{"compound": "theta-Al2O3", "system": "gallium–magnesium defect pair (Ga_Al–Mg_Al), charge 0, spin 1/2, on the Al site with 4 O at a mean 1.77 Å and the Al site with 6 O at a mean 1.93 Å, about C1 symmetry, nucleus: O with 3 Al at 1.76 to 1.90 Å, 2.92 Å from the atom with the most spin", "method": "DD-PBE0 on HSE06 geometries", "remark": "HSE06, which gave the structure, may spread the hole too far", "isotropic ¹⁷O HFCC [MHz]": -6.40, "uniaxial hyperfine constant b of the oxygen-17 nucleus (A∥ = a + 2b) [MHz]": -5.35, "e²qQ/h for ¹⁷O [MHz]": 2.59, "Voronoi spin population of the atom [electrons]": 0.027}
{"compound": "o-HfO2", "space_group": "Pca21, orthorhombic", "system": "nitrogen–hydrogen defect pair (N_O–H_i), charge -1, spin 1/2, on the O site with 3 Hf at a mean 2.10 Å, about C1 symmetry, nucleus: O with 3 Hf at 2.02 to 2.18 Å, 3.59 Å from the atom with the most spin", "method": "DD-PBE0 on HSE06 geometries", "remark": "this charge is never the stable one; the electron may be partly the host's own", "isotropic ¹⁷O HFCC [MHz]": -22.8, "uniaxial hyperfine constant b of the oxygen-17 nucleus (A∥ = a + 2b) [MHz]": -4.63, "e²qQ/h for ¹⁷O [MHz]": 1.82, "Voronoi spin population of the atom [electrons]": 0.071}